First-principles data

Ba2TiIrO6 (Fm-3m, no. 225) was studied in DFT-r2SCAN, where its unscreened Drude plasma frequency ħω_p equals 2.16 eV, its lowest plasmon energy equals 0.88 eV, its width Δ(ħω) of the transparency band above the plasmon equals 1.22 eV, its total solar absorptance of an opaque surface equals 75 %, its luminous transmittance of a 10 nm thick film equals 59 % and its average interband ε₂ between 800 and 2500 nm equals 0.17.